First-principles data

Q: What does r²SCAN+rVV10 give for Pnma GeS(100) on P63/mmc CuAlO2(10-10)?
A: The separation work is 0.42 J m⁻², the d_min (film–substrate) is 2.75 Å and the interface dipole potential is 0.12 eV.

Task: estimate the r²SCAN+rVV10 with HSE06 band edges result for the Ba(110)–La2O3(0001) (A-type sesquioxide type) interface.
Answer: electron Schottky barrier 0.66 eV